{"formula": "Mo3Ir", "sg": "Pm-3n", "xc": "r²SCAN", "formation energy from the elements [eV/atom]": -0.11}
{"formula": "gamma-MoNi₃", "xc": "MACE-MPA-0 (machine-learned potential)", "formation energy from the elements [eV/atom]": -0.10}
{"formula": "SrPtAl", "sg": "P6̄m2, hexagonal", "xc": "r²SCAN", "remark": "doubtful: it includes the strain energy of another functional's geometry", "formation energy from the elements [eV/atom]": -0.88}
{"formula": "ScTlSeS", "sg": "P2/m", "case": "1 + 1 superlattice", "xc": "PET-OMat-S (machine-learned potential)", "formation energy from the elements [eV/atom]": -1.31}
{"formula": "ScGaN₂", "sg": "P4/mmm, tetragonal", "xc": "GGA-PBEsol", "formation energy from the elements [eV/atom]": -1.05}
{"formula": "NiNbMo₂", "sg": "Fm3̄m, cubic", "xc": "r²SCAN", "remark": "doubtful: it includes the strain energy of another functional's geometry", "formation energy from the elements [eV/atom]": 0.26}
{"formula": "MgVAsP", "sg": "P6̄m2, hexagonal", "case": "(2+2) SL", "xc": "r²SCAN", "remark": "doubtful: it includes the strain energy of another functional's geometry", "formation energy from the elements [eV/atom]": -0.53}
{"formula": "TiRu2Al", "sg": "P4/mmm", "xc": "SevenNet-0 (machine-learned potential)", "formation energy from the elements [eV/atom]": -0.82}